DFT results

According to DFT (r2SCAN), the hydrogen interstitial in AlGa2Pt2 in P-3m1 has a binding energy Eb of one inserted H atom of -0.89 eV, a ΔV on adding one H atom of 4.0 Å³ and a change in the cell's net magnetic moment due to a single hydrogen interstitial of 0.00 μ_B. At the DFT (r2SCAN) level, the hydrogen interstitial in Mo3ReSi8 in P3_221 shows a binding energy Eb of one inserted H atom of -1.26 eV, a ΔV on adding one H atom of 4.7 Å³ and a change in the cell's net magnetic moment due to a single hydrogen interstitial of 0.00 μ_B. According to DFT (r2SCAN), interstitial H in Er6Mg23 in Fm-3m (remark: in a cell of 29 atoms) has a binding energy Eb of one inserted H atom of 0.88 eV and a ΔV on adding one H atom of 0.6 Å³. At the DFT (r2SCAN) level, the hydrogen interstitial in Pt2SnU2 in P4_2/mnm shows a binding energy Eb of one inserted H atom of -0.09 eV, a ΔV on adding one H atom of 6.0 Å³ and a change in the cell's net magnetic moment due to a single hydrogen interstitial of -0.30 μ_B. According to DFT (r2SCAN), the hydrogen interstitial in N4Yb4Zr in C2/m has a binding energy Eb of one inserted H atom of 1.36 eV, a ΔV on adding one H atom of -1.6 Å³ and a change in the cell's net magnetic moment due to a single hydrogen interstitial of -0.89 μ_B. According to DFT (r2SCAN), the hydrogen interstitial in AlLiN4SiSn in Pc (remark: may include the filling of a band) has a binding energy Eb of one inserted H atom of -1.86 eV. According to DFT (r2SCAN), the hydrogen interstitial in B2BeGd2O7 in P-42_1m has a binding energy Eb of one inserted H atom of -2.61 eV, a ΔV on adding one H atom of 5.5 Å³ and a change in the cell's net magnetic moment due to a single hydrogen interstitial of 1 μ_B. According to DFT (r2SCAN), the hydrogen interstitial in ordered TiGe1.5Si0.5 in C222_1 has a binding energy Eb of one inserted H atom of -0.50 eV, a ΔV on adding one H atom of 2.7 Å³ and a change in the cell's net magnetic moment due to a single hydrogen interstitial of 0.00 μ_B. According to DFT (r2SCAN), the hydrogen interstitial in Al9CsIr2 in P6/mmm has a binding energy Eb of one inserted H atom of 0.62 eV, a ΔV on adding one H atom of 3.9 Å³ and a change in the cell's net magnetic moment due to a single hydrogen interstitial of 0.00 μ_B. According to DFT (r2SCAN), interstitial H in PrMgPt in P-62m (remark: 4f moments left out) has a binding energy Eb of one inserted H atom of 0.25 eV, a ΔV on adding one H atom of 1.8 Å³ and a change in the cell's net magnetic moment due to a single hydrogen interstitial of 0.00 μ_B. At the DFT (r2SCAN) level, the hydrogen interstitial in scheelite-type HfO4Si shows a binding energy Eb of one inserted H atom of -3.52 eV, a ΔV on adding one H atom of 2.5 Å³ and a change in the cell's net magnetic moment due to a single hydrogen interstitial of 1 μ_B. According to DFT-PBEsol, the hydrogen interstitial in NiPt3Si4 in Pm has a binding energy Eb of one inserted H atom of -1.11 eV, a ΔV on adding one H atom of 4.1 Å³ and a change in the cell's net magnetic moment due to a single hydrogen interstitial of 0.00 μ_B. According to DFT (r2SCAN), the hydrogen interstitial in C15Sc6Ti10 in Im-3m has a binding energy Eb of one inserted H atom of 1.52 eV, a ΔV on adding one H atom of -0.6 Å³ and a change in the cell's net magnetic moment due to a single hydrogen interstitial of -0.93 μ_B. At the DFT (r2SCAN) level, interstitial H in B20 CoSi in P213 shows a binding energy Eb of one inserted H atom of -1.09 eV, a ΔV on adding one H atom of 2.7 Å³ and a change in the cell's net magnetic moment due to a single hydrogen interstitial of 0.00 μ_B. According to r2SCAN+rVV10, interstitial H in TaTe4 in P4/ncc has a binding energy Eb of one inserted H atom of -0.97 eV, a ΔV on adding one H atom of 11.9 Å³ and a change in the cell's net magnetic moment due to a single hydrogen interstitial of 0.00 μ_B. According to DFT (r2SCAN), the hydrogen interstitial in GaN36Zn16Zr18 in P3m1 has a binding energy Eb of one inserted H atom of 2.07 eV, a ΔV on adding one H atom of 0.2 Å³ and a change in the cell's net magnetic moment due to a single hydrogen interstitial of 0.00 μ_B. According to DFT (r2SCAN), the hydrogen interstitial in LaO6ScSiSr in R3 has a binding energy Eb of one inserted H atom of -3.22 eV, a ΔV on adding one H atom of 4.8 Å³ and a change in the cell's net magnetic moment due to a single hydrogen interstitial of 1 μ_B. According to DFT (r2SCAN), interstitial H in NiRh2 in Immm (remark: in a cell of 15 atoms) has a binding energy Eb of one inserted H atom of -0.13 eV and a ΔV on adding one H atom of 3.1 Å³. At the DFT (r2SCAN) level, the hydrogen interstitial in CHfN2Zr2 in Immm (remark: in a cell of 12 atoms) shows a binding energy Eb of one inserted H atom of -1.43 eV and a ΔV on adding one H atom of 2.9 Å³. At the DFT (r2SCAN) level, the hydrogen interstitial in N4TaZr3 in R-3m shows a binding energy Eb of one inserted H atom of -1.26 eV, a ΔV on adding one H atom of 3.6 Å³ and a change in the cell's net magnetic moment due to a single hydrogen interstitial of 0.00 μ_B. According to r2SCAN+rVV10, interstitial H in Pb6YTe7 in R-3 (remark: in a cell of 14 atoms) has a binding energy Eb of one inserted H atom of -0.17 eV and a ΔV on adding one H atom of 5.1 Å³. According to r2SCAN+rVV10, the hydrogen interstitial in ordered LuSb0.25As0.75 in R-3m (remark: in a cell of 24 atoms) has a binding energy Eb of one inserted H atom of -0.75 eV and a ΔV on adding one H atom of 2.0 Å³. According to DFT (r2SCAN), interstitial H in Ta3Ru in Pm-3n has a binding energy Eb of one inserted H atom of 0.07 eV, a ΔV on adding one H atom of 2.5 Å³ and a change in the cell's net magnetic moment due to a single hydrogen interstitial of 0.00 μ_B. At the DFT (r2SCAN) level, the hydrogen interstitial in full-Heusler AlCo2Mn shows a binding energy Eb of one inserted H atom of -0.15 eV, a ΔV on adding one H atom of 3.6 Å³, a change in the cell's net magnetic moment due to a single hydrogen interstitial of 0.66 μ_B and a loss of net moment upon insertion of a single hydrogen atom of -0.66 μ_B.